{"compound": "Al7BN8", "space_group": "Cm", "system": "Al-site Ca (CaAl), alloy with ordered site occupancy, 4b crystallographic site with 4 adjacent nitrogen atoms, 1.90 Å away on average", "method": "hybrid DFT (HSE06)", "remark": "this charge state isn't settled", "distance from the Ca atom to its nearest neighbour, N (charge +3) [Å]": 2.14, "displacement of the Ca atom from the lattice site (charge +3) [Å]": 1.05, "distance from the Ca atom to its nearest neighbour, N (charge +2) [Å]": 2.16, "displacement of the Ca atom from the lattice site (charge +2) [Å]": 0.90, "distance from the Ca atom to its nearest neighbour, N (charge -1) [Å]": 2.15, "displacement of the Ca atom from the lattice site (charge -1) [Å]": 0.06}